- FePbIO6 (No. 149): r²SCAN shifted to the HSE06 gap RI at 589 nm (polarization ⊥ c) 2.16, nc(589 nm) 2.11
- Ru3MgLa2Sr2O12 (No. 14): r2SCAN n(O 2p) per atom summed over filled states 5.0, EF-referenced center of mass of the occupied O 2p partial DOS -4.05 eV
- AgLiS (No. 67): r2SCAN ΔE(VB1–VB2) 0.50 eV
- ordered Ta0.8Nb0.2Ir (No. 123): r2SCAN Nb-site Vzz -0.66 ×10²¹ V/m², asymmetry parameter of the electric field gradient at Nb 0.00, magnitude of e²qQ/h at the Nb site 5.07 MHz, Nb NQR frequency ν_NQR (highest line) 0.846 MHz
- Ni8YLa3 (No. 160): r2SCAN resistivity–mean free path product along the worst axis 20.8 ×10⁻¹⁶ Ω m²
- GaMgF5 (No. 20): r2SCAN bulk modulus K 89 GPa
- Cu2Zn(SO3)2·2H2O (No. 14): r2SCAN me* 1.30 m0
- TaAuS3 (No. 62): r2SCAN me* 1.60 m0